Simulation summary

Crystal & Symmetry & Case & Method & Result \\
\hline
YNi4InAl2 & C2/m & - & PBEsol+DMFT & largest lasting moment of a d shell in the paramagnet 0.057 μB; largest instantaneous moment of a d shell 0.963 μB; mass enhancement of the quasiparticles 1.176 \\
Ge$_3$Te$_4$ & - & (001) slab, thickness ~12 Å, S replacing the outermost Te atoms & TM & theoretical band gap 0.00 eV \\
Hf3TiSe6Te2 & P2/m & neutral Te vacancy, 24-atom cell & r²SCAN+D3(BJ) & mean outward shift of the defect site's first shell of neighbours -0.037 Å; largest shift of a host atom 0.062 Å \\
Cu6Zn5Al & Cmmm & - & r2SCAN meta-GGA & density of states within about 0.4 eV of the Fermi level 0.222 states/eV per atom \\